Simulation summary

Hf<sub>0.92</sub>Al<sub>0.08</sub>O<sub>1.261</sub>N<sub>0.466</sub> glass was studied in r2SCAN+rVV10 (remark: a learned potential made the glass; this method failed its lab check; its conductivities tend to be low), where its κ<sub>AF</sub> at 100 K equals 0.399 W/m·K, its κ<sub>AF</sub> at 150 K equals 0.546 W/m·K, its κ<sub>AF</sub> at 200 K equals 0.662 W/m·K, its κ<sub>AF</sub> at 250 K equals 0.749 W/m·K, its κ<sub>AF</sub> at 400 K equals 0.894 W/m·K and its κ<sub>AF</sub> at 500 K equals 0.940 W/m·K.
Within r2SCAN+rVV10, Ge<sub>32</sub>As<sub>7</sub>Se<sub>61</sub> glass (remark: a learned potential made the glass) is found to have an optical dielectric constant of 7.16 and a relative permittivity ε<sub>r</sub> (static) of 10.9.